First-principles data

We ran harmonic transition-state theory on r2SCAN+rVV10//rev-vdW-DF2 on the reaction HCOOH* → HCOO* + H* on Ru(10-15) precovered with 1.8 (EtCp) per nm² (1.69 nm² cell) (remark: the same calculation in rev-vdW-DF2 missed its lab check on clean surfaces' barriers; an adsorbed state may be short-lived) and found that its base-10 logarithm of the forward reaction rate constant in s⁻¹ at 200 °C is 9.1, its base-10 logarithm of the forward reaction rate constant in s⁻¹ at 300 °C is 9.9 and its base-10 logarithm of the forward reaction rate constant in s⁻¹ at 400 °C is 10.4. We ran harmonic transition-state theory on rev-vdW-DF2 on the reaction Ir(CH2CHCHCH2)(Cp)* + O* → Ir(cyclo[CCHCHCHCH])(CH2CHCHCH2)* + OH* on Ir(111) precovered with 7.4 O per nm² (lateral cell area: 1.61 nm²) (remark: this method missed its lab check on clean surfaces' barriers; may be too fast, as any rise to the separated fragments isn't counted) and found that its log10 of the forward rate constant in s⁻¹ at 200 °C, per site at unit coverages is 6.5, its log10 of the forward rate constant in s⁻¹ at 300 °C, per site at unit coverages is 7.7 and its log10 of the forward rate constant in s⁻¹ at 400 °C, per site at unit coverages is 8.6. When the reaction MoO2(acac)2* → MoO(acac)2* + O* on Mo(110) precovered with 1.7 acac per nm² (1.75 nm² cell, acac: acetylacetonate) is calculated with harmonic transition-state theory on r2SCAN+rVV10//rev-vdW-DF2 (remark: the same calculation in rev-vdW-DF2 missed its lab check on clean surfaces' barriers; the saddle has no imaginary mode on a rigid slab; the layer rearranges into a higher form than its reference, and a lower one may exist; the search may have missed a lower arrangement of the layer; may be too fast, as any rise to the separated fragments isn't counted), the base-10 logarithm of the forward reaction rate constant in s⁻¹ at 200 °C is 3.9, the base-10 logarithm of the forward reaction rate constant in s⁻¹ at 300 °C is 5.4, the base-10 logarithm of the forward reaction rate constant in s⁻¹ at 400 °C is 6.4 and the decadic logarithm of the reactive sticking coefficient at 300 °C in the absence of blocking by the layer is 0.0. We ran harmonic transition-state theory on RPBE//rev-vdW-DF2 on the reaction H2O* + I* → HI* + OH* on Al-terminated Ni2Al3(10-11) (remark: a lower minimum lies just before the saddle) and found that its log10 of the forward rate constant in s⁻¹ at 200 °C, per site at unit coverages is 4.4, its log10 of the forward rate constant in s⁻¹ at 300 °C, per site at unit coverages is 5.8 and its log10 of the forward rate constant in s⁻¹ at 400 °C, per site at unit coverages is 6.8. When the reaction NH* → H* + N* on Al/Cu-terminated η2-CuAl(001) (axes b < c < a) is calculated with harmonic transition-state theory on optB88-vdW//rev-vdW-DF2 (remark: the same calculation in rev-vdW-DF2 missed its lab check on barriers), the base-10 logarithm of the forward reaction rate constant in s⁻¹ at 200 °C is -4.3, the base-10 logarithm of the forward reaction rate constant in s⁻¹ at 300 °C is -1.3, the base-10 logarithm of the forward reaction rate constant in s⁻¹ at 400 °C is 0.8 and the log10 kb (s⁻¹ per site, unit coverages) at 300 °C is 2.3. We ran harmonic transition-state theory on rev-vdW-DF2 on the reaction Rh(MeCp)(chd)* → Rh(MeCp)* + chd* on Rh(111) precovered with 7.6 O per nm² (1.57 nm² cell, chd: 1,3-cyclohexadiene) (remark: this method missed its lab check on clean surfaces' barriers; includes a transfer of charge that depends on the cell, and is probably overstated; the layer has a lower arrangement that the search missed; the search may have missed a lower arrangement of the layer; DFT didn't follow the whole path; may be too fast, as any rise to the separated fragments isn't counted) and found that its base-10 logarithm of the forward reaction rate constant in s⁻¹ at 200 °C is 3.8, its base-10 logarithm of the forward reaction rate constant in s⁻¹ at 300 °C is 5.2 and its base-10 logarithm of the forward reaction rate constant in s⁻¹ at 400 °C is 6.1. When the NiSi(010) surface step SiH3CH2CHCH2(ad) → SiH2CH2CHCH2(ad) + H(ad) (Ni/Si-terminated, cell edges b < a < c) is calculated with harmonic transition-state theory on rev-vdW-DF2 (remark: this method missed its lab check on barriers), the base-10 logarithm of the forward reaction rate constant in s⁻¹ at 200 °C is 12.2, the base-10 logarithm of the forward reaction rate constant in s⁻¹ at 300 °C is 12.4, the base-10 logarithm of the forward reaction rate constant in s⁻¹ at 400 °C is 12.5, the log10 kb (s⁻¹ per site, unit coverages) at 300 °C is 9.6 and the log10 of the fraction of gas-phase collisions with the surface that lead to reaction at 300 °C is 0.0. When the reaction Si3H8* → SiH3SiH2* + SiH3* on Si-terminated CoSi2(111) precovered with 3.6 CO per nm² (1.12 nm² cell) is calculated with harmonic transition-state theory on r2SCAN+rVV10//rev-vdW-DF2 (remark: the same calculation in rev-vdW-DF2 missed its lab check on clean surfaces' barriers), the base-10 logarithm of the forward reaction rate constant in s⁻¹ at 200 °C is 2.3, the base-10 logarithm of the forward reaction rate constant in s⁻¹ at 300 °C is 3.9, the base-10 logarithm of the forward reaction rate constant in s⁻¹ at 400 °C is 5.0 and the decadic logarithm of the reactive sticking coefficient at 300 °C in the absence of blocking by the layer is -9.1. When the reaction SiH4* + F* → SiH3* + HF* on Si-terminated MnP-type RhSi(011) (axes b < a < c) precovered with 10.1 F per nm² (1.58 nm² cell) is calculated with harmonic transition-state theory on r2SCAN+rVV10//rev-vdW-DF2 (remark: the same calculation in rev-vdW-DF2 missed its lab check on clean surfaces' barriers; the surface itself rearranges; the layer rearranges into a lower form than its reference; an adsorbed state may be short-lived; it may split as it lands; the layer has a lower arrangement that the search missed; the barrier may be too high, as the path starts above the reactants' lowest state; may include a further rebuilding of the surface), the log10 of the forward rate constant in s⁻¹ at 200 °C, per site at unit coverages is -12.2, the log10 of the forward rate constant in s⁻¹ at 300 °C, per site at unit coverages is -7.9 and the log10 of the forward rate constant in s⁻¹ at 400 °C, per site at unit coverages is -4.8. When the reaction Al(C2H5)(dmap)* → Al(dmap)* + C2H5* on Al-terminated NiAl(100) (dmap: 1-dimethylamino-2-propoxide) is calculated with harmonic transition-state theory on optB88-vdW//rev-vdW-DF2 (remark: the same calculation in rev-vdW-DF2 missed its lab check on barriers; the barrier may be far too high, as the path may not begin at the reactant's lowest pose; no saddle, as the path falls straight to the products), the base-10 logarithm of the forward reaction rate constant in s⁻¹ at 200 °C is 9.3, the base-10 logarithm of the forward reaction rate constant in s⁻¹ at 300 °C is 9.8, the base-10 logarithm of the forward reaction rate constant in s⁻¹ at 400 °C is 10.1 and the log10 kb (s⁻¹ per site, unit coverages) at 300 °C is 6.8. We ran harmonic transition-state theory on rev-vdW-DF2 on the decomposition of Al(C2H5)3* to Al(C2H5)2* + C2H5* on PF3-covered Al/Ir-terminated IrAl(110) at 2.9 PF3/nm² (lateral cell area: 1.02 nm²) (remark: this method missed its lab check on clean surfaces' barriers; a bond is so stretched that an adsorbate may be little more than its pieces; an adsorbed state may be short-lived; it may split as it lands; the barrier may be far too high, as the path may not begin at the reactant's lowest pose; the saddle has no imaginary mode on a rigid slab; may be too fast, as any rise to the separated fragments isn't counted) and found that its base-10 logarithm of the forward reaction rate constant in s⁻¹ at 200 °C is 7.9, its base-10 logarithm of the forward reaction rate constant in s⁻¹ at 300 °C is 8.7 and its base-10 logarithm of the forward reaction rate constant in s⁻¹ at 400 °C is 9.3. We ran harmonic transition-state theory on r2SCAN+rVV10//rev-vdW-DF2 on the reaction AlH* → Al* + H* on Al-terminated D023-ZrAl3(110) (remark: the same calculation in rev-vdW-DF2 missed its lab check on barriers) and found that its base-10 logarithm of the forward reaction rate constant in s⁻¹ at 200 °C is 7.6, its base-10 logarithm of the forward reaction rate constant in s⁻¹ at 300 °C is 8.5, its base-10 logarithm of the forward reaction rate constant in s⁻¹ at 400 °C is 9.2 and its log10 kb (s⁻¹ per site, unit coverages) at 300 °C is 7.1. We ran harmonic transition-state theory on rev-vdW-DF2 on the reaction SiH4* → SiH3* + H* on Si-terminated Mo3Si(110) precovered with 8.9 Cl per nm² (1.35 nm² cell) (remark: this method missed its lab check on clean surfaces' barriers; the layer rearranges into a higher form than its reference, and a lower one may exist) and found that its base-10 logarithm of the forward reaction rate constant in s⁻¹ at 200 °C is -1.0, its base-10 logarithm of the forward reaction rate constant in s⁻¹ at 300 °C is 0.9, its base-10 logarithm of the forward reaction rate constant in s⁻¹ at 400 °C is 2.2, its log10 kb (s⁻¹ per site, unit coverages) at 300 °C is 8.3 and its decadic logarithm of the reactive sticking coefficient at 300 °C in the absence of blocking by the layer is -11.2. We ran harmonic transition-state theory on rev-vdW-DF2 on the bond-breaking step that turns adsorbed CH3CHCH2 into adsorbed CH3CHCH plus hydrogen adatom on Si/Ti-terminated Ti5Si3(0001) (remark: this method missed its lab check on barriers; the program warned about an electronic state) and found that its base-10 logarithm of the forward reaction rate constant in s⁻¹ at 200 °C is 7.4, its base-10 logarithm of the forward reaction rate constant in s⁻¹ at 300 °C is 8.4, its base-10 logarithm of the forward reaction rate constant in s⁻¹ at 400 °C is 9.1, its log10 kb (s⁻¹ per site, unit coverages) at 300 °C is -2.9 and its log10 of the fraction of gas-phase collisions with the surface that lead to reaction at 300 °C is 0.0. When the reaction Si2Cl6* → 2 SiCl3* on Mo/Si-terminated tetragonal MoSi2(110) is calculated with harmonic transition-state theory on RPBE//rev-vdW-DF2 (remark: the barrier may be too low, as DFT didn't follow the whole path; it probably has a faster way to split), the base-10 logarithm of the forward reaction rate constant in s⁻¹ at 200 °C is 8.6, the base-10 logarithm of the forward reaction rate constant in s⁻¹ at 300 °C is 9.3, the base-10 logarithm of the forward reaction rate constant in s⁻¹ at 400 °C is 9.8, the log10 kb (s⁻¹ per site, unit coverages) at 300 °C is -0.3 and the log10 of the fraction of gas-phase collisions with the surface that lead to reaction at 300 °C is -8.1. We ran harmonic transition-state theory on r2SCAN+rVV10//rev-vdW-DF2 on the reaction MoH(Cp)* → MoH* + (Cp)* on Si-terminated Mo5Si3(110) (remark: the same calculation in rev-vdW-DF2 missed its lab check on barriers; the saddle has no imaginary mode on a rigid slab) and found that its base-10 logarithm of the forward reaction rate constant in s⁻¹ at 200 °C is -17.2, its base-10 logarithm of the forward reaction rate constant in s⁻¹ at 300 °C is -11.9, its base-10 logarithm of the forward reaction rate constant in s⁻¹ at 400 °C is -8.2 and its log10 kb (s⁻¹ per site, unit coverages) at 300 °C is 10.4. When chlorine transfer to the surface (Ta(CH3)3Cl2* → Ta(CH3)3Cl* + Cl*) on Si-terminated TaSi2(10-12) with an initial Si adatom density of 11.8 nm⁻² (lateral cell area: 1.53 nm²) is calculated with harmonic transition-state theory on r2SCAN+rVV10//rev-vdW-DF2 (remark: the same calculation in rev-vdW-DF2 missed its lab check on clean surfaces' barriers; no saddle, as the path falls straight to the products; may be too fast, as any rise to the separated fragments isn't counted), the base-10 logarithm of the forward reaction rate constant in s⁻¹ at 200 °C is 13.0, the base-10 logarithm of the forward reaction rate constant in s⁻¹ at 300 °C is 13.1, the base-10 logarithm of the forward reaction rate constant in s⁻¹ at 400 °C is 13.1 and the log10 of the fraction of gas-phase collisions with the surface that lead to reaction at 300 °C is 0.0. We ran harmonic transition-state theory on rev-vdW-DF2 on decomposition of adsorbed Cu(CH3C(O)CHC(CH2)O) to Cu* plus CH3C(O)CHC(CH2)O* on the θ-CuAl2(101) surface terminated by Al and Cu (remark: this method missed its lab check on barriers; no saddle, as the path falls straight to the products) and found that its base-10 logarithm of the forward reaction rate constant in s⁻¹ at 200 °C is 10.8, its base-10 logarithm of the forward reaction rate constant in s⁻¹ at 300 °C is 11.2, its base-10 logarithm of the forward reaction rate constant in s⁻¹ at 400 °C is 11.4 and its log10 kb (s⁻¹ per site, unit coverages) at 300 °C is 8.0. When the reaction Hf(cyclo[C(CH2)CHCHCHCH])(MeCp)* → Hf(MeCp)* + cyclo[C(CH2)CHCHCHCH]* on Si-terminated HfSi(210) (axes b < c < a) is calculated with harmonic transition-state theory on r2SCAN+rVV10//rev-vdW-DF2 (remark: the same calculation in rev-vdW-DF2 missed its lab check on barriers; an adsorbate's ring lies on the surface, and has nearly left its metal), the base-10 logarithm of the forward reaction rate constant in s⁻¹ at 200 °C is 3.2, the base-10 logarithm of the forward reaction rate constant in s⁻¹ at 300 °C is 5.1 and the base-10 logarithm of the forward reaction rate constant in s⁻¹ at 400 °C is 6.3. When the reaction Ti(CH3)Cl3* → Ti(CH2)Cl3* + H* on Si-terminated C54-TiSi2(111) precovered with 10.3 Cl per nm² (1.36 nm² cell) is calculated with harmonic transition-state theory on RPBE//rev-vdW-DF2 (remark: the surface itself rearranges; the layer rearranges into a lower form than its reference; it may split as it lands; the layer has a lower arrangement that the search missed; counts from the reactant's rearranged layer; the top may be too high, as its layer is in a higher form than the reactant's; may include a further rebuilding of the surface; may be too fast, as any rise to the separated fragments isn't counted; the reactant is unbound in this method, so this means little), the base-10 logarithm of the forward reaction rate constant in s⁻¹ at 200 °C is -15.0, the base-10 logarithm of the forward reaction rate constant in s⁻¹ at 300 °C is -10.4 and the base-10 logarithm of the forward reaction rate constant in s⁻¹ at 400 °C is -7.2. When the conversion of surface-bound Al(CH3)3 and NiCl2 into surface-bound Al(CH3)3Cl and NiCl on Ni(111) is calculated with harmonic transition-state theory on r2SCAN+rVV10//rev-vdW-DF2 (remark: the same calculation in rev-vdW-DF2 missed its lab check on barriers; only an estimate, as no saddle converged), the log10 of the forward rate constant in s⁻¹ at 200 °C, per site at unit coverages is 7.1, the log10 of the forward rate constant in s⁻¹ at 300 °C, per site at unit coverages is 7.9 and the log10 of the forward rate constant in s⁻¹ at 400 °C, per site at unit coverages is 8.5. We ran harmonic transition-state theory on RPBE//rev-vdW-DF2 on the dissociation of adsorbed Zn(C2H5) into adsorbed Zn and C2H5 on the Pt(111) surface (remark: no saddle, as the path falls straight to the products) and found that its base-10 logarithm of the forward reaction rate constant in s⁻¹ at 200 °C is 4.8, its base-10 logarithm of the forward reaction rate constant in s⁻¹ at 300 °C is 5.8, its base-10 logarithm of the forward reaction rate constant in s⁻¹ at 400 °C is 6.6 and its log10 kb (s⁻¹ per site, unit coverages) at 300 °C is 7.6. We ran harmonic transition-state theory on optB88-vdW//rev-vdW-DF2 on the reaction Al(CH3)2Cl* → Al(CH3)Cl* + CH3* on Al-terminated Al3Ti(110) precovered with 8.6 Br per nm² (1.4 nm² cell) (remark: the same calculation in rev-vdW-DF2 missed its lab check on clean surfaces' barriers; the surface itself rearranges; the layer rearranges into a lower form than its reference; the layer has a lower arrangement that the search missed; counts from the reactant's rearranged layer; the top may be too high, as its layer is in a higher form than the reactant's; may include a further rebuilding of the surface; a lower path, on which other bonds change too, may exist; only an estimate, as no saddle converged; may be too fast, as any rise to the separated fragments isn't counted) and found that its base-10 logarithm of the forward reaction rate constant in s⁻¹ at 200 °C is -39.3, its base-10 logarithm of the forward reaction rate constant in s⁻¹ at 300 °C is -30.4 and its base-10 logarithm of the forward reaction rate constant in s⁻¹ at 400 °C is -24.3. We ran harmonic transition-state theory on rev-vdW-DF2 on SiHCl3* → SiHCl2* + Cl* on Co/Si-terminated CoSi(100) with 1.9 (EtCp) per nm² already adsorbed (lateral cell area: 1.56 nm²) (remark: this method missed its lab check on clean surfaces' barriers; it may split as it lands; DFT didn't follow the whole path) and found that its base-10 logarithm of the forward reaction rate constant in s⁻¹ at 200 °C is 10.2, its base-10 logarithm of the forward reaction rate constant in s⁻¹ at 300 °C is 10.6 and its base-10 logarithm of the forward reaction rate constant in s⁻¹ at 400 °C is 10.8.